DFT (r2SCAN) gives a (100)-oriented surface of GaNiFe2 (I4/mmm) (5.2-Å-thick slab) (remark: doubtful: it includes the strain energy of another functional's geometry) a surface energy of 2.0 J/m2.